1. HfTaTiVSi8 in Cm, +1% uniaxial strain along [010]: MACE-MPA-0 (machine-learned potential) strain energy 0.984 meV/atom, σ_uniaxial (tensile > 0) 2.144 GPa
2. fluorite cadmium difluoride in Fm-3m, cubic, (111) plane strained biaxially by +2.4%, remaining dimensions unchanged: PBE+D3 strain energy 9.805 meV/atom, ⟨σ∥⟩ (tension positive) 4.487 GPa
3. Ni₂PdPt₃Co₂ in Pmm2, orthorhombic, (100) plane strained biaxially by -3%, remaining dimensions unchanged: EAM (force field) strain energy 34.64 meV/atom, ⟨σ∥⟩ (tension positive) -15.41 GPa
4. ordered Ga₀.₅Al₀.₅P in R3m, rhombohedral, under biaxial strain of +3.6% in the (0001) plane: LDA strain energy 30.21 meV/atom, ⟨σ∥⟩ (tension positive) 6.398 GPa
5. fluorite-type cobalt disilicide, under uniaxial strain of -1.2% in the [111] direction: GFN1-xTB (tight binding) strain energy 0.881 meV/atom, σ_uniaxial (tensile > 0) -1.879 GPa
6. Si₄Ge₃C in P-43m, cubic, +3% axial strain along [111] at fixed cross-section: SevenNet-0 (machine-learned potential) strain energy 6.901 meV/atom, σ_uniaxial (tensile > 0) 3.950 GPa
7. Ga8P7As in R3, +2% biaxial strain in the (0001) plane, other dimensions held: PBEsol strain energy 8.077 meV/atom, ⟨σ∥⟩ (tension positive) 3.523 GPa
8. Dy2Hf2O7 in Fd-3m, +0.5% uniaxial strain along [110]: PET-OMat-S (machine-learned potential) strain energy 0.261 meV/atom, σ_uniaxial (tensile > 0) 1.242 GPa
9. Hf3Mo3Sn2 in R32, +2.4% biaxial strain in the (11-20) plane, other dimensions held: SevenNet-l3i5 (machine-learned potential) strain energy 20.89 meV/atom, ⟨σ∥⟩ (tension positive) 7.069 GPa
10. ordered Mg₀.₅Zn₀.₅O in P3m1, trigonal, +1.5% axial strain along [0001] at fixed cross-section: rigid-ion Morse (force field) strain energy 1.259 meV/atom, σ_uniaxial (tensile > 0) 2.274 GPa
11. lead zirconate titanate 50/50 in Amm2, orthorhombic, under biaxial strain of -2.25% in the (001) plane: PBE strain energy 2.300 meV/atom, ⟨σ∥⟩ (tension positive) -1.292 GPa
12. NbO2 in Pbca, -1% biaxial strain in the (001) plane: MACE-MPA-0 (machine-learned potential) strain energy 2.320 meV/atom, ⟨σ∥⟩ (tension positive) -3.193 GPa
13. CuPt-ordered In2PAs in R3m, +2% biaxial strain in the (0001) plane: optB86b-vdW strain energy 7.510 meV/atom, ⟨σ∥⟩ (tension positive) 2.171 GPa
14. CaCu5-type lanthanum pentanickel, under biaxial strain of +0.5% in the (0001) plane: CHGNet 0.3.0 (machine-learned potential) strain energy 0.463 meV/atom, ⟨σ∥⟩ (tension positive) 1.062 GPa
15. Si₈C₇Ge in Pm, monoclinic, under uniaxial strain of -2.4% in the [001] direction: PET-OMAD-S (machine-learned potential) strain energy 7.982 meV/atom, σ_uniaxial (tensile > 0) -9.570 GPa
16. GaFe₃Mn₃Si in R3m, rhombohedral, under uniaxial strain of +1.5% in the [0001] direction: MACE-MPA-0 (machine-learned potential) strain energy 2.341 meV/atom, σ_uniaxial (tensile > 0) 4.217 GPa
17. VTiSi₄ in Amm2, orthorhombic, under biaxial strain of -2.4% in the (010) plane: SevenNet-l3i5 (machine-learned potential) strain energy 7.507 meV/atom, ⟨σ∥⟩ (tension positive) -3.584 GPa
18. w-indium mononitride, under biaxial strain of -1.5% in the (0001) plane: PBEsol strain energy 5.931 meV/atom, ⟨σ∥⟩ (tension positive) -3.943 GPa
19. GeTiO₄ in F-43m, cubic, under biaxial strain of -1.5% in the (001) plane: rigid-ion Morse (force field) strain energy 2.382 meV/atom, ⟨σ∥⟩ (tension positive) -1.163 GPa
20. δ-titanium(II) hydride, (110) plane strained biaxially by -2.25%, remaining dimensions unchanged: PET-OMat-S (machine-learned potential) strain energy 5.569 meV/atom, ⟨σ∥⟩ (tension positive) -6.115 GPa
21. Fe2OF3 in Cmcm, -0.5% biaxial strain in the (001) plane: PET-OMat-S (machine-learned potential) (remark: not the ground state) strain energy 0.308 meV/atom, ⟨σ∥⟩ (tension positive) -0.820 GPa
22. MoW₂S₆ in P3m1, trigonal, under biaxial strain of +1.5% in the (0001) plane: GFN1-xTB (tight binding) (remark: doubtful: it relaxed to a cell whose proportions differ from the given one's by over 8%) strain energy 5.260 meV/atom, ⟨σ∥⟩ (tension positive) 3.222 GPa
23. B2 cobalt monoaluminide in Pm-3m, cubic, under uniaxial strain of +0.75% in the [001] direction: PET-MAD-S 1.6 (machine-learned potential) strain energy 0.506 meV/atom, σ_uniaxial (tensile > 0) 1.992 GPa
24. cubic lanthanum aluminum oxide in Pm-3m, cubic, under uniaxial strain of -1.5% in the [110] direction: PBE strain energy 2.765 meV/atom, σ_uniaxial (tensile > 0) -5.145 GPa